Calculated properties

Experiment gives InAs0.4Sb0.6 (alloy, F-43m) an optical gap of 0.1 eV (298 K, approximate composition of gap minimum; may be raised by Moss-Burstein shift, optical absorption). Calculations on In₅As₂Sb₃ (space group R-3m) with HSE06 hybrid DFT yield a calculated band-gap energy of 0.0 eV.
With DFT-LDA, we obtain for TiNbS (space group P4/nmm) (remark: doubtful: it includes the strain energy of another functional's geometry) a formation energy per atom of -1.1 eV atom⁻¹.
With DFT-LDA, we obtain for Fe6Ga2Al (space group C2/m) a calculated band-gap energy of 0.0 eV.
With r2SCAN meta-GGA, we obtain for Ga₂Hg₂Sr (space group P4/nmm) a density ρ of 8.781 g/cm3, an average nearest-neighbor distance of 2.844 angstrom, an a-axis lattice constant of 4.567 angstrom, a unit-cell edge length c of 11.39 angstrom and an average distance from the Hg site to its first coordination shell of 2.739 angstrom.
With DFT-LDA, we obtain for CoIr₂Ru (space group Pmmm) (moments aligned in the same direction) (remark: doubtful) a mean atomic volume of 13 Å³/atom.
Calculations on NbZrSi₂Sb₂ (space group P4mm) with PET-OMAD-S (machine-learned potential) (remark: without LO-TO splitting) yield a maximum zone-center phonon frequency (no LO-TO splitting) of 329 cm-1.
Calculations on Ni₂La₂O₅ (space group Pbam) with PBEsol+DMFT yield a largest lasting magnetic moment of any d shell in the paramagnetic regime of 1.758 μB and a maximum short-time (τ = 0) d-shell moment of 1.835 μB.
With vdW-DF-cx, we obtain for HgCs₄P₂ (space group R-3m) a calculated direct gap Eg,dir of 1.437 eV.
Calculations on ScGaH4F2 (space group I4/mmm) with B3PW91 yield a calculated band-gap energy of 3.5 eV.
Calculations on C₁₄H₁₄N₄O₄ (space group P-1) (at 2 GPa) with HSE06+D3 yield a calculated band-gap energy of 3.1 eV.
Calculations on CoCuCsS₂ (space group I-4m2) (uniaxial strain ∥ [001]: +4.5%) with r2SCAN meta-GGA yield a D(E) averaged from about 0.2 eV below to about 0.2 eV above EF of 0.678 states/eV per atom, a spin polarization near the Fermi level of -99.62 % and a largest local magnetic moment (spin contribution) of 2.223 μB.
With MACE-MPA-0 (machine-learned potential), we obtain for Co₄V₃Ge₂Si₂ (space group Immm) a bulk modulus of 178 GPa.